[rev-vdW-DF2//r2SCAN+rVV10] a-Si₃N₄ surface bearing 4.3 NH₂ groups and 4.3 NH groups per nm², reaction [CH3O3S]* + HfCl4 → Cl* + [CH3O3S]HfCl3 at a full inhibitor layer of methanesulfonic acid (bound by MeSO3H + NH2* → CH3SO3* + NH3; 3.4 per nm²), supercell area of 1.16 nm² (remark: not checked against measurements; its edge-sharing tetrahedra may be unusually reactive; one patch of a glass that a learned potential made; the slab has a lower form): energy of the adsorbed products relative to the separated reactants = -0.37 eV, reaction energy to the fully separated products, referenced to the separated reactants = 0.40 eV
[r2SCAN+rVV10] cubic rocksalt (B1) GaN with 50% indium substitution on the cation sublattice, fully relaxed, single Ga₂₄In₂₄N₄₈ SQS: mean Bader charge on Ga atoms = 1.67 e, mean Bader charge on In atoms = 1.67 e, mean Bader charge on N atoms = -1.67 e
[scalar-relativistic r2SCAN] free pair of neutral cobalt and bismuth atoms, putative electronic ground state: energy of the next electron configuration found above the lowest at 0.8 Å separation = 0.08 eV, energy of the next electron configuration found above the lowest at 0.9 Å separation = 0.24 eV, energy of the next electron configuration found above the lowest at 1 Å separation = 0.10 eV, energy of the next electron configuration found above the lowest at 1.1 Å separation = 0.41 eV, energy of the next electron configuration found above the lowest at 1.3 Å separation = 0.68 eV, energy of the next electron configuration found above the lowest at 1.4 Å separation = 0.18 eV
[r2SCAN ΔSCF on r2SCAN+rVV10 geometries] hydroxylated monoclinic HfO₂(-111) surface (2.3 terminal OH/nm², 2.3 bridging OH/nm²), surface O atom (bonded to 3 Hf, and to Hf of the adsorbate; 1.4 Å below the adsorbate-free surface's top heavy atom) beside the adsorbed product of the step O-H* + O-Hf(NEt2)3* → (O)2Hf(NEt2)2* + HNEt2 (earlier: Hf(NEt2)4 binds at O-H and loses NEt2 as HNEt2), θ = 0.76 nm⁻² (remark: its lab check passed, but had no case like this; the product may have lower forms): O 1s binding energy (referenced to the vacuum level of the adsorbate-free surface, calibrated to one measured line) = 534.74 eV, XPS chemical shift of O 1s from the substrate component = -0.46 eV, O 1s BE shift from the substrate line (initial-state part only) = -0.37 eV, final-state term of ΔE_B(O 1s) relative to the substrate peak = -0.09 eV
[DD-PBE0 on HSE06 geometries] α-quartz SiO2 (P3221), interstitial Fe, charge +2, spin 2, about C1 symmetry, nucleus: Si with 4 O at 1.58 to 1.67 Å, 2.85 Å from the atom with the most spin, mean of 2 alike: N↑ − N↓ in the atom's Voronoi cell = 0.000 electrons
[DFT (PBEsol)] wurtzite GaN with 8.33% Ca and 8.33% Si on the cation sublattice, (0001) layer biaxially strained by -2%, one Ga₄₀Ca₄Si₄N₄₈ quasirandom cell, no configurational averaging (remark: not checked against measurements): a-axis length = 3.142 Å, c-axis lattice constant = 5.284 Å
[r2SCAN ΔSCF] ordered Hf₀.₅Zr₀.₅O₂ (Pc, #7), polar orthorhombic phase, Hf and Zr in alternate (001) planes, atom: O with 2 Hf at 2.04 to 2.13 Å and 1 Zr at 2.17 Å (remark: such values missed their lab check): O 1s XPS chemical shift vs. the mean of all oxygen sites in the defect-free crystal = -0.22 eV
[a collision-limit estimate on CCSD(T)//PBE0-D3(BJ)] the gas-phase reaction Hf(CF3)Cl3 → Hf(CF3)Cl2 + Cl (remark: not checked against measurements; a species has a lower, rearranged form): log10 of an upper bound on the high-pressure rate constant in s⁻¹ at 200 °C = -39.1, log10 of an upper bound on the high-pressure rate constant in s⁻¹ at 300 °C = -29.2, log10 of an upper bound on the high-pressure rate constant in s⁻¹ at 400 °C = -22.1
[ωB97M-V/SMD//B3LYP-D4 with no outer waters and a literature proton hydration energy] aqueous [VF₂(H₂O)₄]⁺/[VF₂(H₂O)₄] redox couple (remark: this method missed its lab check; the method's mean absolute error on like measurements is 0.49 V): E°_red (vs. SHE) = -0.68 V
[ωB97M-V//ωB97X-D3(BJ)] gas-phase dissociative electron attachment e⁻ + SiMe3(NMe2) → SiMe3⁻ + NMe2 (remark: not checked against measurements): reaction threshold energy from thermochemistry at 0 K = 3.21 eV
[RPBE-D3//r2SCAN+rVV10] Ge(OEt)4 adsorbed on hydroxylated α-Al2O3(0001), with 15.3 bridging OH per nm², associative (non-dissociative) adsorption at 0.73 nm⁻² (remark: not checked against measurements): ΔE_ads (negative means binding) = -1.19 eV
[HSE06-D3(BJ)//r2SCAN+rVV10] otherwise clean Si(001)-2×1, with one Ga atom just under the site, reaction H* + H* → H2(g) (recombinative desorption) at neighbouring atoms of two dimers in one row (Si-H and Si-H), 2.36 nm² cell (remark: r2SCAN+rVV10 missed its lab check on barriers; a bare dimer is flat rather than buckled in some state): energy barrier = 2.12 eV, backward barrier from the adsorbed products = 0.08 eV
[scalar-relativistic MP2] free pair of neutral potassium and thallium atoms, lowest-energy electronic solution found, classical scattering integral over the repulsive part of the pair potential, energy as E_CM (remark: not checked against measurements): cross section for momentum transfer at an energy of 100 eV = 4.85 Å², cross section for momentum transfer at an energy of 300 eV = 2.92 Å², cross section for momentum transfer at an energy of 1000 eV = 1.57 Å², cross section for momentum transfer at an energy of 3000 eV = 0.814 Å²
[PBE0-D3(BJ)/SMD//B3LYP-D4] the aqueous cleavage of the As-O bond of As(OH)2-OAs(OH)2 (a cluster model of the native oxide of a III-V compound of As) by HF with H3O⁺, 3 further explicit waters, etchant at 1 mol/L, its parts already together, direct path with no adduct (remark: this method missed its lab check): activation free energy at 25 °C (largest rise from the reactants or any earlier minimum) = 53.4 kJ/mol, decadic logarithm of the Eyring–Polanyi rate per bond in s⁻¹ at 25 °C with the pre-formed etchant complex at 1 mol dm⁻³ = 3.4
[HSE06 hybrid DFT] F on O's site in amorphous InGaZnO4 of low density (5.53 g/cm³), at an O site originally bonded to Ga at 1.90 Å, In at 2.25 Å, In at 2.25 Å, In at 2.32 Å, Fermi level at the conduction band minimum, against ½F2 and ½O2 (remark: a learned potential made the glass; not checked against measurements; one site in one model; includes a lasting rearrangement of the glass; a lower form of another sort isn't counted): defect formation energy E^f[X^q] for q = -1 = 0.71 eV
[PBE0-D3(BJ) on r2SCAN+rVV10 geometries] amorphous phase of HfSiO₄, reaction Si-O + H2 → Si-H + H-O of one molecule with one Si-O bond, at one 1.59 Å bond chosen for a low-energy saddle point, where the Si under attack has 4 O neighbours and the leaving O has 1 Si and 1 Hf, its other bond lying at 103° to this one (remark: a learned potential made the glass): calculated Γ-point band gap of the cell before the molecule is introduced = 6.71 eV, calculated HOMO–LUMO gap of the reactant-complex cell at Γ = 6.71 eV
[DFT-LDA] Hf-doped wurtzite Al₀.₇₅Sc₀.₂₅N with Hf on 6.25% of cation sites and charge-compensating vacancies on 2.08% of cation sites, (0001) layer biaxially strained by +1%, one Al₃₂Sc₁₂Hf₃N₄₈ quasirandom cell, no configurational averaging (remark: not checked against measurements): longitudinal acoustic velocity along c (open circuit) = 7.91 km s⁻¹
[ωB97M-V//ωB97X-D3(BJ)] the reactant complex of the gas-phase ligand exchange MoF6 + AlI3 → MoF5I + AlFI2, singlet (remark: not checked against measurements): enthalpy relative to the separated reactants at 298 K = -33.8 kJ/mol
[HSE06 hybrid DFT] beta-Ga₂O₃, complex formed by H in an interstitial position and Ge substituting for Ga (Hᵢ–Ge_Ga), ground-state structure at each charge state q (remark: not checked against measurements): minimum principal component of the elastic dipole tensor for q = 0 (positive = expansive) = -1.1 eV, intermediate principal elastic dipole component, charge 0 (sign convention: positive = expansive) = 5.0 eV, elastic dipole tensor, max. principal value (q = 0, > 0 for expansion) = 7.4 eV
[harmonic transition-state theory on rev-vdW-DF2] surface step HCOOH* + Br* → HCOO* + HBr* on the (321) face of molybdenum (remark: this method missed its lab check on barriers): log10 of the forward rate constant in s⁻¹ at 200 °C, per site at unit coverages = -0.9, log10 of the forward rate constant in s⁻¹ at 300 °C, per site at unit coverages = 1.7, log10 of the forward rate constant in s⁻¹ at 400 °C, per site at unit coverages = 3.5, 300 °C reverse rate constant per site at unit coverages, log10(k/s⁻¹) = 11.6
[rev-vdW-DF2] Si(nPr)(OMe)3 adsorbed on bare RuO2(110), coverage 0.85 per nm², intact: shortest O_ads–Ru_surf bond distance = 2.19 Å
[PBEsol ΔSCF on r2SCAN+rVV10 geometries] hydroxyl-covered monoclinic ZrO₂(-111) with a bridging OH density of 4.5 × 10¹⁴ cm⁻², surface Zr atom (bonded to 6 O, and to Cl of the adsorbate; 1.6 Å below the adsorbate-free surface's top heavy atom; one of 2 alike) beside reacted SiHCl3 (split into Cl2HSi (on O and Zr) and Cl (on Zr)), θ = 0.75 nm⁻² (remark: its lab check passed, but had no case like this; other products may be lower; less sure for a transition metal in a compound): XPS chemical shift of Zr 3d5/2 from the substrate component = 0.15 eV
[r2SCAN+rVV10] GeH₄ on p(2×2)-O/Ir(111), 0.25 ML O in fcc hollows, coverage 0.98 per nm², reacted: split into GeH2 (on Ir) and 2 × H (on Ir), 2 Ge-H bonds opened (remark: not checked against measurements; other products may be lower): reactive adsorption energy from the gas (negative if exothermic) = -2.55 eV
[optB88-vdW//rev-vdW-DF2] star-C4 adsorbed on Si-terminated MnP-type RhSi(011) (axes b < a < c), star-C4: three bare carbon atoms around a fourth (remark: the same calculation in rev-vdW-DF2 missed its lab check): energy of formation from CH₄(g) and H₂(g) = 9.73 eV
[rev-vdW-DF2//r2SCAN+rVV10] Si(100)-2×1 with the dangling bond of every dimer atom saturated by one Cl, etch step (*Si)2(*SiCl)Si• + ClF3(g) → (*Si)2(*SiCl)SiF + ClF2(g) (the dangling bond taking F from ClF3), in-plane cell area of 1.18 nm² (remark: not checked against measurements; a structure isn't fully relaxed; other bonds change too): E_rxn (non-interacting products minus non-interacting reactants) = -3.53 eV, desorption energy E_des of the volatile product = 2.15 eV
[r2SCAN+rVV10 + harmonic transition-state theory on rescaled r2SCAN geometries and vibrations] Mo₃Al (Pm-3n, #223), H hopping between interstitial positions, over-barrier hopping only, P_H₂ = 1 bar, extrapolated from the dilute limit, compound precipitation ignored (remark: not checked against measurements): log₁₀ of the permeability Φ (atoms m⁻¹ s⁻¹) at 100 °C = 7.9, log₁₀ of the permeability Φ (atoms m⁻¹ s⁻¹) at 400 °C = 12.8, log₁₀ of the permeability Φ (atoms m⁻¹ s⁻¹) at 800 °C = 15.1
[PBE0-D3(BJ)/SMD//B3LYP-D4] wet chemical oxidation of the Ge-Si bond in SiGe (cluster model Ge(GeH₃)₂(OH)-SiH₃) by aqueous H₂O₂, reactants plus 3 explicit H2O, etchant conc. 1 M, multistep oxidative route (remark: this method missed its lab check; ωB97M-V's barriers for Ge and SiGe are far above those from measured etch rates): activation free energy at 25 °C (largest rise from the reactants or any earlier minimum) = 86.2 kJ/mol, log10 k (Eyring, per bond, k in s⁻¹, 25 °C, 1 M etchant) = -2.3
[r2SCAN meta-GGA] B4 ZnO, Ag substituting for Zn (AgZn), total spin moment of 1 μB in the 0 charge state and 0 μB in the -1 charge state (remark: from an extrapolated curve; such values missed their lab check): lattice relaxation energy in charge state 0, starting from the relaxed structure of charge state -1 = 0.45 eV, S_HR in charge state 0, from the geometry of charge state -1 = 20
[DFT-LDA] perovskite SrTiO3 with 1 Ba for Sr in 4 formula units, (001) film at +2% biaxial strain, space group Pm, pseudocubic axes a ≤ b, single domain at 0 K and fixed strain (remark: the same calculation in r2SCAN+rVV10 missed its lab check; functionals give different space groups; for one orientation of the dopants; the cell is polar, so this may be a frozen ferroelectric's response; omits the quantum motion that keeps real SrTiO3 non-polar): cross-plane relative permittivity ε_r from the D–E chord between ±1 MV/cm = 85.8, P_ind normal to the film (E = 1 MV/cm) = 7.51 μC/cm², volumetric energy storage density (ESD) at 1 MV/cm applied across the film thickness = 3.67 J/cm³
[PBEsol on HSE06 geometries] Si4O5N2 on Si(001), Si dangling bond (backed by two N and one O) (charge +1; 1.4 Å into the amorphous Si4O5N2 from the interface; nearest its centre are Si at 0.0 Å, O at 1.6 Å and N at 1.7 Å) in a stack (remark: atoms' shifts narrowly missed their lab check; one small model of the interface): defect-induced ΔE_B(Si 2p) (initial state, averaged over 2 atoms 3.1 Å from the defect center, lower of 2 distinct values there) = 0.53 eV, initial-state Si 2p core-level shift (CLS) in binding energy due to the defect for a single atom at 3.1 Å from its centre (higher in value of 2 inequivalent sites there) = 0.76 eV, change in initial-state N 1s binding energy caused by the defect at one atom 3.2 Å from its centre = 0.72 eV, change in initial-state O 1s binding energy caused by the defect at one atom 3.2 Å from its centre = 0.43 eV, change in initial-state Si 2p binding energy caused by the defect at one atom 3.2 Å from its centre = 0.49 eV, change in initial-state O 1s binding energy caused by the defect at one atom 3.5 Å from its centre = 0.80 eV
[HSE06//r2SCAN+rVV10] Ge(100)-(2×1), with one H on each dimer atom (remark: a thin slab's edges, which may be those of its other face): absolute VBM position (vacuum level = 0) = -5.07 eV, E_C relative to E_vac = -3.39 eV
[HSE06 hybrid DFT] Ru vacancy in a stack of amorphous Al2O3 between Ru(0001) electrodes, electrode surface layer at interface 1, local coordination 1×O + 9×Ru, areal concentration 10.5×10¹³ cm⁻² (remark: one site in one model; includes a wider rearrangement of the stack; run without spin; only its sign was checked against measurements): electron injection barrier shift (positive = EWF increase) = -0.09 eV